Simulation summary

Task: estimate the HSE06@PBE result for magnesite (MgCO$_{3}$) [R$\bar{3}$c, rhombohedral] (+1% biaxial strain in the (0001) plane).
Answer: calculated electronic band gap 7.20 eV

Task: estimate the HSE06@PBE result for cubic SrF$_{2}$ [Fm$\bar{3}$m, cubic].
Answer: calculated electronic band gap 9.10 eV